First-principles data

crystal & space group & case & method & remark & DOS within ~0.4 eV of E$_{F}$ [states/eV per atom] \\
\hline
orthorhombic BC$_{2}$As & Pmm2, #25 & H$_\text{i}^{0}$ center, 32-atom supercell at +1% (100) epitaxial strain & PBE+D3(BJ) & doubtful & 0.098 \\
Hf4Zr2C3N3 & Cm & B substituting for C (site 2 of 3), 8.33% B & PBE & - & 0.214 \\
tetragonal Mn$_{2}$BaAs$_{2}$ & I4/mmm, #139 & La$_\text{Ba}$ center, 1-in-5 replacement & PBEsol & doubtful & 0.537 \\
ScCoSi & Pnma & - & PBE & - & 0.593 \\